First-principles data

| compound | space group | case | method | remark | result |
|---|---|---|---|---|---|
| ZnMgS$_{2}$ | Pmc2$_{1}$, No. 26 | aluminum-for-magnesium substitution | r2SCAN with HSE06 band edges | - | transition level ε(+/0) measured from the VBM 3.82 eV; transition level ε(+/0) measured down from the CBM 0.06 eV; transition level ε(0/-) measured from the VBM 3.84 eV; transition level ε(0/-) measured down from the CBM 0.05 eV |
| 4H-SiC | P63mc | As on Si's site next to O on C's site | r2SCAN | - | transition level ε(3+/2+) measured from the VBM -0.30 eV; transition level ε(2+/+) measured from the VBM 0.28 eV |
| SbAsSe$_{3}$ | Pnma, No. 62 | tin-for-arsenic substitution | DD-RSH-CAM | further charges may be stable | transition level ε(+/-) measured from the VBM 0.74 eV; transition level ε(+/-) measured down from the CBM 0.09 eV |
| α-V2O5 | Pmmn | C on O's site, site 2a at 0.25 0.25 1.01 | r2SCAN+rVV10 with HSE06 band edges | further charges may be stable | transition level ε(4+/3+) measured from the VBM 1.68 eV; transition level ε(4+/3+) measured down from the CBM 1.59 eV |